Computed values

1. amorphous InZnO_x (In/Zn = 1/2), Zn atom (bonded to 4 O; 2.94 Å from the defect) at an O vacancy holding two H (charge +2; as one H on metal and a hydroxyl; the missing O was bonded to 2 In and 2 Zn; nearest metals Zn at 1.9 Å, In at 2.4 Å, Zn at 2.7 Å, In at 2.7 Å and Zn at 3.1 Å): r²SCAN (remark: such values missed their lab check; a learned potential made the glass; the sign means little, as η is near 1) ⁶⁷Zn quadrupole coupling C_Q (eQV_zz/h) -16.2 MHz, asymmetry parameter η of the electric field gradient tensor 0.96
2. a-In–Ga–Zn–O with cation ratio In:Ga:Zn = 3:1:1, Zn atom (bonded to 4 O at 1.93 to 2.00 Å), melt-quench model no. 6, without defects: r²SCAN with semicore states (remark: such values missed their lab check; a learned potential made the glass) ⁶⁷Zn quadrupole coupling C_Q (eQV_zz/h) -6.0 MHz